We ran binary-encounter-Bethe (BEB) theory on G0W0 levels//ωB97X-D3(BJ) on gaseous MnCl3 (name: manganese trichloride) (remark: not checked against measurements) and found that its electron-impact ionisation rate coefficient for Maxwellian electrons at kT = 2 eV is 2.1e-16 m³/s, its electron-impact ionisation rate coefficient for Maxwellian electrons at kT = 3 eV is 2.2e-15 m³/s, its electron-impact ionisation rate coefficient for Maxwellian electrons at kT = 5 eV is 1.6e-14 m³/s and its electron-impact ionisation rate coefficient for Maxwellian electrons at kT = 10 eV is 9e-14 m³/s.
When outward diffusion of H at the Al-terminated γ-TiAl(110) surface (indices of the four-atom cell, the most weakly bound atom of an adsorbed layer of 10.2 H atoms/nm² (7 per cell), with the others left on the surface, from its most stable site up to 2.15 Å deep to that on the surface, no tunneling) is calculated with RPBE + harmonic transition-state theory on rescaled rev-vdW-DF2 geometries and vibrations (remark: not checked against measurements; rough, as the saddle is mainly a motion of other atoms), the log₁₀(k/s⁻¹) at 200 °C is 4.6, the log₁₀(k/s⁻¹) at 300 °C is 6.0 and the log₁₀(k/s⁻¹) at 400 °C is 7.0.
We ran DFT-PBEsol on the band of the rock of NH2 bonded to two Rh (2 modes per cell) at the reacting site after the step N2H4 → NH2* + NH2* (N2H4 dissociates at its N-N bond) on adsorbate-free Rh(111) (cell area 1.0 nm²) (remark: not checked against measurements; the product may have lower forms) and found that its infrared intensity per cell for polarization perpendicular to the surface is 0.0 km/mol.
We ran r²SCAN ΔSCF on HSE06 geometries on an O atom (bonded to 3 Al at 1.71 to 1.89 Å; 1.8 Å into the amorphous Al2O3 from the interface) in a stack of overlayer of Al2O3 on (001)-oriented GaSb terminated by gallium atoms (remark: atoms' shifts narrowly missed their lab check; one small model of the interface) and found that its O 1s CLS vs. mean BE inside a-Al2O3 is -0.98 eV.
When the reaction Cu(hfac)(vtms)* → Cu(CF3C(O)CC(CF3)O)(vtms)* + H* on Al/Cu-terminated θ-CuAl2(101) (hfac: hexafluoroacetylacetonate, vtms: vinyltrimethylsilane, SiC5H12) is calculated with harmonic transition-state theory on RPBE//rev-vdW-DF2 (remark: a bond is so stretched that an adsorbate may be little more than its pieces; a much lower path may exist), the log10 of the reverse rate constant in s⁻¹ at 300 °C, per site at unit coverages is 3.6.
We ran B3LYP-D4/C-PCM with no outer waters on aqueous [Rh(NH3)6]³⁺ (octahedral, singlet) and found that its N-H bond distance (most positive H) is 1.025 angstrom, its ZPE is 628.4 kJ mol⁻¹, its harmonic Rh–ligand symmetric stretching frequency is 492 1/cm and its co-ordination number of the rhodium centre is 6.
We ran PBEsol on r²SCAN+rVV10 geometries on a shorted metal-ferroelectric-metal structure of Pca2_1 Hf0.5Zr0.5O2(001) with Ti-terminated TiN(111) as top and bottom electrodes (8-cation-layer single-domain film, chemically ordered alloy, rock-salt TiN electrodes strained to match it, abrupt interfaces, polarization relative to cubic fluorite, O-enriched top interface (1/2 atom added per outermost cation), polarized toward the top electrode) (remark: not checked against measurements; electrons in the film probably pin an interface's barrier; the reference film became distorted at an interface) and found that its top-contact Schottky barrier for electrons minus that of the stoichiometric contact is 0.11 eV.
When the reaction SiH4* + Cl* → SiH3* + HCl* on Si-terminated IrSi(011) (axes b < a < c) precovered with 8.9 Cl per nm² (surface cell area 1.57 nm²) is calculated with optB88-vdW//rev-vdW-DF2 (remark: the same calculation in rev-vdW-DF2 missed its lab check on clean surfaces' barriers; DFT didn't follow the whole path), the reverse activation energy relative to the separately adsorbed products is 1.43 eV and the transition-state energy relative to that on the clean surface, both referenced to the gas phase is 0.53 eV.